Simulation summary

electron-impact cracking of GaBrI gas to GaBr⁺ + I + 2e⁻ by B2GP-PLYP-D3(BJ)//ωB97X-D3(BJ) (remark: not checked against measurements) → thermochemical threshold at 0 K 10.54 eV
gas-phase dissociative ionization e⁻ + Si(nPr)Cl → SiCl + nPr⁺ (rearranged) + 2 e⁻ by ωB97M-V//ωB97X-D3(BJ) (remark: not checked against measurements) → thermochemical threshold at 0 K 10.11 eV
electron-induced dipolar dissociation of gaseous SbOBr$_3$ into Br⁻ and rearranged SbOBr$_2$⁺ by B2GP-PLYP-D3(BJ)//ωB97X-D3(BJ) (remark: not checked against measurements) → thermochemical threshold at 0 K 7.76 eV
gas-phase reaction e + InHFCl → InHCl + F⁺ + 2e by PBE0-D3(BJ)//ωB97X-D3(BJ) (remark: not checked against measurements) → thermochemical threshold at 0 K 22.05 eV
gas-phase dissociative ionization e⁻ + Si(NMe2)(OMe) → Si(OMe)⁺ + NMe2 + 2 e⁻ by ωB97M-V//ωB97X-D3(BJ) (remark: not checked against measurements) → thermochemical threshold at 0 K 10.03 eV
the gas-phase dissociative ionization e⁻ + BaI2 → BaI + I⁺ + 2 e⁻ by ωB97M-V//ωB97X-D3(BJ) (remark: not checked against measurements) → thermochemical threshold at 0 K 14.15 eV
gas-phase dissociative ionization e⁻ + BEt2Cl → BEtCl + C2H5⁺ + 2 e⁻ by CCSD(T)//ωB97X-D3(BJ) (remark: not checked against measurements) → thermochemical threshold at 0 K 12.42 eV
formation of the YBr(NH$_2$)⁺/Br⁻ ion pair in electron collisions with free YBr$_2$(NH$_2$) molecules by CCSD(T)//ωB97X-D3(BJ) (remark: not checked against measurements) → thermochemical threshold at 0 K 7.55 eV
gas-phase ion-pair formation e⁻ + AcOnBu → CH3CH2CH2CH2O⁻ + CH3CO⁺ + e⁻, parent molecule: butyl acetate by r2SCAN-D4//ωB97X-D3(BJ) (remark: not checked against measurements) → thermochemical threshold at 0 K 9.45 eV
gas-phase dissociative ionization e⁻ + tBu-amd → CH3C(N)NC(CH3)3 + tBu⁺ + 2 e⁻, parent molecule: the neutral radical of the N,N'-di-tert-butylacetamidinato ligand by r2SCAN-D4//ωB97X-D3(BJ) (remark: not checked against measurements) → thermochemical threshold at 0 K 9.24 eV
formation of the IrO$_2$H⁺/H⁻ ion pair in electron collisions with free IrO$_2$H$_2$ molecules by PBE0-D3(BJ)//ωB97X-D3(BJ) (remark: not checked against measurements) → thermochemical threshold at 0 K 12.14 eV
NiF + H⁻ channel of DEA to gaseous NiHF by r2SCAN-D4//ωB97X-D3(BJ) (remark: not checked against measurements; an electronic state is unsure) → thermochemical threshold at 0 K 2.29 eV
gas-phase dissociative electron attachment e⁻ + TiCp2Me → TiCp2 + CH3⁻ by PBE0-D3(BJ)//ωB97X-D3(BJ) (remark: not checked against measurements) → thermochemical threshold at 0 K 2.13 eV
gas-phase dissociative ionization e⁻ + ZnH(OMe) → ZnH + OCH3⁺ (rearranged) + 2 e⁻ by r2SCAN-D4//ωB97X-D3(BJ) (remark: not checked against measurements) → thermochemical threshold at 0 K 10.93 eV
electron-impact cracking of CFClBrI gas to CFClI⁺ + Br + 2e⁻ by ωB97M-V//ωB97X-D3(BJ) → thermochemical threshold at 0 K 10.29 eV
Ca–O bond cleavage on electron attachment to gas-phase CaO giving O⁻ and neutral Ca by PBE0-D3(BJ)//ωB97X-D3(BJ) (remark: not checked against measurements) → thermochemical threshold at 0 K 2.71 eV